DFT results

Br_O in scheelite-type hafnium germanate (1 out of 16) was studied in r²SCAN+D3(BJ)-ATM (remark: doubtful: it includes the strain energy of another functional's geometry), where its substitution energy E_sub equals 7.30 eV.